Calculated properties

the aqueous cleavage of the Ge-Si bond of GeH2-Si on an edge of a ten-atom cage cut from silicon and capped with H, as on a (100) face, with Si elsewhere (a cluster model of SiGe) by HF2⁻ (3 further explicit waters, etchant at 1 mol/L, direct path with no adduct) was studied in B3LYP-D4/C-PCM (remark: this method missed its lab check; ωB97M-V's barriers for Ge and SiGe are far above those from measured etch rates), where its Gibbs free energy increase at 25 °C between the two points that define the ωB97M-V barrier equals 170.2 kJ/mol.
Within B3LYP-D4/C-PCM, the oxidation of the Si-Si bond of SiF-Si by H₂O₂ with HF in water, at a corner of a ten-atom silicon cage capped with H as on a (111) face (cluster model) (3 further explicit waters, etchant at 1 mol/L, its parts already together, multistep oxidation) (remark: this method missed its lab check) is found to have a Gibbs free energy increase at 25 °C between the two points that define the ωB97M-V barrier of 84.7 kJ/mol.
the aqueous oxidation of the Si-H bond of SiH(GeH3)(OH)-H (a cluster model of SiGe) by HO2⁻ (3 further explicit waters, etchant at 1 mol/L, multistep oxidation) was studied in B3LYP-D4/C-PCM (remark: this method missed its lab check), where its Gibbs free energy increase at 25 °C between the two points that define the ωB97M-V barrier equals 61.2 kJ/mol.
the aqueous oxidation of the Ge-Si bond of GeH3-SiH3 (a cluster model of SiGe) by peracetic acid with HF (3 further explicit waters, etchant at 1 mol/L, its parts already together, one-step oxidation) was studied in B3LYP-D4/C-PCM (remark: this method missed its lab check; ωB97M-V's barriers for Ge and SiGe are far above those from measured etch rates), where its Gibbs free energy increase at 25 °C between the two points that define the ωB97M-V barrier equals 107.5 kJ/mol.
the oxidation of the Cd–S bond in the CdS cluster model Cd(OH)(H₂O)₂-SH by Br₂ in aqueous solution (3 further explicit waters, etchant at 1 mol/L, multistep oxidation) was studied in B3LYP-D4/C-PCM (remark: this method missed its lab check; the metal has fewer neighbors than in many solids, so may react far more easily than its film; the metal may hold too few waters; ωB97M-V's barriers on metals are below measured ones), where its Gibbs free energy increase at 25 °C between the two points that define the ωB97M-V barrier equals 51.0 kJ/mol.
the aqueous cleavage of the Zr-O bond of Zr(OH)3-OZr(OH)3 (a cluster model of ZrO2) by OH⁻ (no further explicit waters, etchant at 1 mol/L, hydrolysis) was studied in B3LYP-D4/C-PCM (remark: this method missed its lab check; the metal has fewer neighbors than in many solids, so may react far more easily than its film; the metal may hold too few waters; with so few waters the barrier may be far off; ωB97M-V's barriers on metals are below measured ones; forms with a further bridge, which can be much lower, were left out), where its Gibbs free energy increase at 25 °C between the two points that define the ωB97M-V barrier equals 75.5 kJ/mol.
Within B3LYP-D4/C-PCM, Zr–O bond cleavage in Zr(OH)₃-OZr(OH)₃ (a cluster model of ZrO₂) by HF in aqueous solution (4 further explicit waters, etchant at 1 mol/L, a path on which the metal first binds the new group) (remark: this method missed its lab check; the metal has fewer neighbors than in many solids, so may react far more easily than its film; the metal may hold too few waters; ωB97M-V's barriers on metals are below measured ones; forms with a further bridge, which can be much lower, were left out) is found to have a Gibbs free energy increase at 25 °C between the two points that define the ωB97M-V barrier of 51.1 kJ/mol.
the aqueous cleavage of the Si-N bond of Si(CH3)2(NH2)-NHSiH3 (a cluster model of SiCN) by two HF (3 further explicit waters, etchant at 1 mol/L, its parts already together, associative path) was studied in B3LYP-D4/C-PCM (remark: this method missed its lab check; ωB97M-V's Si-N barriers are far below those from measured etch rates), where its Gibbs free energy increase at 25 °C between the two points that define the ωB97M-V barrier equals 40.0 kJ/mol.
the attack of HF₂⁻, accompanied by NH₄⁺, that cleaves the Ge–Si bond of GeH(SiH₃)₂-SiH₃ (a molecular model of SiGe) in water (3 further explicit waters, etchant at 1 mol/L, its parts already together, direct path with no adduct) was studied in B3LYP-D4/C-PCM (remark: this method missed its lab check; ωB97M-V's barriers for Ge and SiGe are far above those from measured etch rates), where its Gibbs free energy increase at 25 °C between the two points that define the ωB97M-V barrier equals 183.9 kJ/mol.
Within B3LYP-D4/C-PCM, the aqueous cleavage of the Si-O bond of Si(OH)3-OAs(OH)2 (a cluster model of arsenic-doped oxide) by HO2⁻ (keeping its O-O bond) (3 further explicit waters, etchant at 1 mol/L, associative path) (remark: this method missed its lab check) is found to have a Gibbs free energy increase at 25 °C between the two points that define the ωB97M-V barrier of 59.8 kJ/mol.
Within B3LYP-D4/C-PCM, the oxidation of the Si–Sn bond in the SiGeSn cluster model SiH₂(OH)-SnH₃ by H₂O₂ in aqueous solution (3 further explicit waters, etchant at 1 mol/L, multistep oxidation) (remark: this method missed its lab check) is found to have a Gibbs free energy increase at 25 °C between the two points that define the ωB97M-V barrier of 79.1 kJ/mol.
Within B3LYP-D4/C-PCM, Si–O bond cleavage in Si(OH)₃-OSiH₃ (a cluster model of SiO₂) by H₃PO₄ in aqueous solution (4 further explicit waters, etchant at 1 mol/L, associative path) (remark: this method missed its lab check) is found to have a Gibbs free energy increase at 25 °C between the two points that define the ωB97M-V barrier of 64.2 kJ/mol.